Computed values

[the study of adsorption in BEEF-vdW (on RPBE's structures)] hexagonal SnNi3 [P63/mmc], (10-10) surface plane, slab: large: BEEF-vdW ensemble spread of the H* binding energy = 0.08 eV, BEEF-vdW ensemble spread of the S* binding energy = 0.22 eV, spread of the difference between the H* and S* binding energies across the BEEF-vdW ensemble = 0.18 eV
[the study of adsorption in BEEF-vdW (on RPBE's structures)] tetragonal InYAs [P4/nmm], (001) surface plane, slab: large: BEEF-vdW ensemble spread of the H* binding energy = 0.26 eV, BEEF-vdW ensemble standard deviation of the CO adsorption energy = 0.14 eV, Bayesian error estimate (BEEF-vdW) for the difference in hydrogen and CO adsorption energies = 0.35 eV
[the study of adsorption in BEEF-vdW (on RPBE's structures)] rhombohedral Hf5S8 [R-3m], (01-12) surface plane, slab: large: BEEF-vdW ensemble spread of the H* binding energy = 0.15 eV
[the study of adsorption in BEEF-vdW (on RPBE's structures)] orthorhombic Ga2ZrGe [Amm2], (001) surface plane: BEEF-vdW ensemble spread of the H* binding energy = 0.07 eV, BEEF-vdW ensemble standard deviation of the OH adsorption energy = 0.15 eV, Bayesian error estimate (BEEF-vdW) for the difference in hydrogen and OH adsorption energies = 0.11 eV
[the study of adsorption in BEEF-vdW (on RPBE's structures)] monoclinic Au7Cu11Si2 [C2/m], (100) surface plane, slab: large: BEEF-vdW ensemble spread of the H* binding energy = 0.11 eV, BEEF-vdW ensemble spread of the O* binding energy = 0.25 eV, spread of the difference between the H* and O* binding energies across the BEEF-vdW ensemble = 0.17 eV
[the study of adsorption in BEEF-vdW (on RPBE's structures)] tetragonal Ir3SrGe3 [I4/mmm], (001) surface plane, slab: large: BEEF-vdW ensemble spread of the H* binding energy = 0.15 eV, BEEF-vdW ensemble standard deviation of the CO adsorption energy = 0.22 eV, Bayesian error estimate (BEEF-vdW) for the difference in hydrogen and CO adsorption energies = 0.14 eV
[the study of adsorption in BEEF-vdW (on RPBE's structures)] trigonal Ga2Cu3Pd [P-3m1], (01-12) surface plane, slab: large: BEEF-vdW ensemble spread of the H* binding energy = 0.10 eV, BEEF-vdW ensemble standard deviation of the CO adsorption energy = 0.15 eV, Bayesian error estimate (BEEF-vdW) for the difference in hydrogen and CO adsorption energies = 0.09 eV
[the study of adsorption in BEEF-vdW (on RPBE's structures)] Zr28Ti8In8Pb5SnC20Bi6Te [Cm], (001) surface: BEEF-vdW ensemble spread of the H* binding energy = 0.14 eV, BEEF-vdW ensemble standard deviation of the OH adsorption energy = 0.23 eV, Bayesian error estimate (BEEF-vdW) for the difference in hydrogen and OH adsorption energies = 0.12 eV
[the study of adsorption in BEEF-vdW (on RPBE's structures)] La2PrInSbAs2 [P4/nmm], (001) surface, slab: large: BEEF-vdW ensemble spread of the H* binding energy = 0.09 eV, BEEF-vdW ensemble standard deviation of the CO adsorption energy = 0.16 eV, Bayesian error estimate (BEEF-vdW) for the difference in hydrogen and CO adsorption energies = 0.14 eV
[the study of adsorption in BEEF-vdW (on RPBE's structures)] monoclinic Pd21IrGe8Te6 [Cm], (001) surface plane: BEEF-vdW ensemble spread of the H* binding energy = 0.26 eV, BEEF-vdW ensemble spread of the S* binding energy = 0.14 eV, spread of the difference between the H* and S* binding energies across the BEEF-vdW ensemble = 0.15 eV
[the study of adsorption in BEEF-vdW (on RPBE's structures)] tetragonal Al3ZnCu2PdRh [P4mm], (110) surface plane: BEEF-vdW ensemble spread of the H* binding energy = 0.10 eV
[the study of adsorption in BEEF-vdW (on RPBE's structures)] orthorhombic IrNiGe2 [Pmn21], (101) surface plane, slab: large: BEEF-vdW ensemble spread of the H* binding energy = 0.12 eV, BEEF-vdW ensemble spread of the S* binding energy = 0.15 eV, spread of the difference between the H* and S* binding energies across the BEEF-vdW ensemble = 0.12 eV
[the study of adsorption in BEEF-vdW (on RPBE's structures)] TiAl2Si [Pmma], (001) surface: BEEF-vdW ensemble spread of the H* binding energy = 0.11 eV, BEEF-vdW ensemble spread of the N* binding energy = 0.45 eV, spread of the difference between the H* and N* binding energies across the BEEF-vdW ensemble = 0.37 eV
[the study of adsorption in BEEF-vdW (on RPBE's structures)] rhombohedral Au3TaTi2C2 [R-3m], (0001) surface plane, slab: large: BEEF-vdW ensemble spread of the H* binding energy = 0.16 eV, BEEF-vdW ensemble standard deviation of the OH adsorption energy = 0.22 eV, Bayesian error estimate (BEEF-vdW) for the difference in hydrogen and OH adsorption energies = 0.26 eV
[the study of adsorption in BEEF-vdW (on RPBE's structures)] orthorhombic PtBiTe [Pca21], (100) surface plane, slab: large: BEEF-vdW ensemble spread of the H* binding energy = 0.07 eV, BEEF-vdW ensemble standard deviation of the CO adsorption energy = 0.13 eV, Bayesian error estimate (BEEF-vdW) for the difference in hydrogen and CO adsorption energies = 0.09 eV
[the study of adsorption in BEEF-vdW (on RPBE's structures)] triclinic IrCo3Ge6Te2 [P1], (001) surface plane, slab: large: BEEF-vdW ensemble spread of the H* binding energy = 0.17 eV, BEEF-vdW ensemble spread of the S* binding energy = 0.19 eV, spread of the difference between the H* and S* binding energies across the BEEF-vdW ensemble = 0.30 eV
[the study of adsorption in BEEF-vdW (on RPBE's structures)] Hf2GeSiAs2 [P-4m2], (001) surface, slab: large: BEEF-vdW ensemble spread of the H* binding energy = 0.08 eV
[the study of adsorption in BEEF-vdW (on RPBE's structures)] triclinic Nb10O23 [P-1], (001) surface plane, slab: large: BEEF-vdW ensemble spread of the H* binding energy = 0.10 eV
[the study of adsorption in BEEF-vdW (on RPBE's structures)] monoclinic BePt4Ge2Si [P21], (100) surface plane, slab: large: BEEF-vdW ensemble spread of the H* binding energy = 0.06 eV, BEEF-vdW ensemble standard deviation of the CO adsorption energy = 0.13 eV, Bayesian error estimate (BEEF-vdW) for the difference in hydrogen and CO adsorption energies = 0.12 eV
[the study of adsorption in BEEF-vdW (on RPBE's structures)] orthorhombic Rh2SiAs [Pmn21], (101) surface plane, slab: large: BEEF-vdW ensemble spread of the H* binding energy = 0.07 eV, BEEF-vdW ensemble spread of the S* binding energy = 0.08 eV, spread of the difference between the H* and S* binding energies across the BEEF-vdW ensemble = 0.06 eV
[the study of adsorption in BEEF-vdW (on RPBE's structures)] orthorhombic AlRu4Ge3 [Pmmm], (100) surface plane: BEEF-vdW ensemble spread of the H* binding energy = 0.10 eV, BEEF-vdW ensemble spread of the S* binding energy = 0.16 eV, spread of the difference between the H* and S* binding energies across the BEEF-vdW ensemble = 0.17 eV
[the study of adsorption in BEEF-vdW (on RPBE's structures)] tetragonal NbGeAs [P4/nmm], (001) surface plane, slab: large: BEEF-vdW ensemble spread of the H* binding energy = 0.08 eV
[the study of adsorption in BEEF-vdW (on RPBE's structures)] tetragonal ordered Hf0.2Ti0.8N [I4/m], (001) surface plane, slab: large: BEEF-vdW ensemble spread of the H* binding energy = 0.24 eV
[the study of adsorption in BEEF-vdW (on RPBE's structures)] YPd2In [I4/mmm], (114) surface, slab: large: BEEF-vdW ensemble spread of the H* binding energy = 0.07 eV, BEEF-vdW ensemble standard deviation of the CO adsorption energy = 0.18 eV, Bayesian error estimate (BEEF-vdW) for the difference in hydrogen and CO adsorption energies = 0.16 eV